bare (10-10) face of GaN with −3.0% strain parallel to the surface, neutral In atom on Ga's site, 1.24 nm² surface cell / r²SCAN+rVV10 / mean length of the In atom's bonds to the host (in the top atomic layer) 2.08 Å / mean length of the In atom's bonds to the host (in the second atomic layer) 2.10 Å / mean length of the In atom's bonds to the host (in the third atomic layer) 2.10 Å / mean length of the In atom's bonds to the host (in the fourth atomic layer) 2.09 Å / mean length of the In atom's bonds to the host (in the sixth atomic layer) 2.08 Å
gas-phase reaction SiF3(O2CH) → SiHF3 + CO2 / ωB97M(2)//PBE0-D3(BJ) (remark: not checked against measurements) / reaction enthalpy at 298 K 57.6 kJ/mol
H-transfer step from adsorbed CH3CH(CH3)OH to the Cu(111) surface, CH3CH(CH3)OH* → CH3CH(CH3)O* + H* / harmonic transition-state theory on optB88-vdW//rev-vdW-DF2 (remark: the same calculation in rev-vdW-DF2 missed its lab check on barriers) / log10 of the forward rate constant in s⁻¹ (200 °C) 2.7 / log10 of the forward rate constant in s⁻¹ (300 °C) 4.5 / log10 of the forward rate constant in s⁻¹ (400 °C) 5.7 / log10 of the backward rate constant in s⁻¹ (300 °C, per site at unit coverages) 3.4 / log10 of the reaction probability per collision from the gas (300 °C) -6.6
single Ni atom adsorbed on a suspended 2H-MoS2 monolayer / HSE06 (remark: such sites, shapes and spins missed their lab check) / net spin moment (charge +1) 1 μB / distance from the Ni atom to its nearest neighbour, S (charge +1) 2.24 Å / height of the Ni atom above the sheet's outer atomic plane (charge +1) 1.24 Å / Bader charge of the Ni atom (charge +1) 0.64 e / net spin moment (charge 0) 0.0 μB / distance from the Ni atom to its nearest neighbour, S (charge 0) 2.11 Å